Calculated properties

K5V3Br12 [P-62m] / r2SCAN+U+rVV10 / average volume per atom: 30 Å³/atom
KReCl6 [F-43m] / r2SCAN+rVV10 / average volume per atom: 28 Å³/atom
cubic perovskite RbPbF3 [Pm-3m] / r2SCAN meta-GGA / average volume per atom: 22 Å³/atom
PtRuTa2 [P4/mmm] / r2SCAN meta-GGA / average volume per atom: 16 Å³/atom
Cd3LaP3 [P63/mmc] / r2SCAN meta-GGA / average volume per atom: 24 Å³/atom
Fe8HfMg3 [R3m] / r2SCAN meta-GGA / average volume per atom: 14 Å³/atom
Fe7Zr3B2 [R-3m] / r2SCAN meta-GGA / average volume per atom: 13 Å³/atom
AuRh4Ti3 [P4/mmm] / r2SCAN meta-GGA / average volume per atom: 15 Å³/atom
Sc4NiRh2 [R-3m] / r2SCAN meta-GGA / average volume per atom: 18 Å³/atom
ZrK2TeO6 [Fm-3m] / r2SCAN meta-GGA / average volume per atom: 13 Å³/atom
C37H18Cl12O6P2 [R3] / r2SCAN+rVV10 / average volume per atom: 13 Å³/atom
CuK2Br2Cl [Cmcm] / r2SCAN+rVV10 / average volume per atom: 30 Å³/atom